Calculated properties

GGA-PBE predicts that tetragonal Ni2BaAsSb [#107] (remark: doubtful: it includes the strain energy of another functional's geometry) has an E_f of -0.56 eV atom⁻¹.
r2SCAN meta-GGA gives L21-AlNi2Ti an E_f of -0.64 eV atom⁻¹.
DFT-LDA gives trigonal Hg6SSe4Te [#156] (remark: doubtful: it includes the strain energy of another functional's geometry) an E_f of -0.16 eV atom⁻¹.
MS2 gives monoclinic Ge3C [#11] (remark: doubtful: it includes the strain energy of another functional's geometry) an E_f of 0.84 eV atom⁻¹.
PET-OMAD-S (machine-learned potential) gives orthorhombic MoTiSi4 [#22] an E_f of -0.61 eV atom⁻¹.
PET-MAD-S 1.6 (machine-learned potential) gives CuAu-ordered Ga2AsSb an E_f of -0.31 eV atom⁻¹.
PET-OMat-S (machine-learned potential) gives trigonal Nb2Si [#164] an E_f of -0.06 eV atom⁻¹.
PBE+U gives monoclinic Zn5Mn3O8 [#8] an E_f of -1.84 eV atom⁻¹.
r2SCAN+rVV10 gives rhombohedral TiMoN2 [#160] (remark: doubtful: it includes the strain energy of another functional's geometry) an E_f of -0.98 eV atom⁻¹.
DFT-LDA gives WSeTe [P-6m2] (remark: doubtful: it includes the strain energy of another functional's geometry) an E_f of -0.29 eV atom⁻¹.
GGA-PBE predicts that orthorhombic VAlO4 [#65] has an E_f of -2.52 eV atom⁻¹.
PET-OMat-S (machine-learned potential) predicts that trigonal InBSb2 [#156] has an E_f of 0.42 eV atom⁻¹.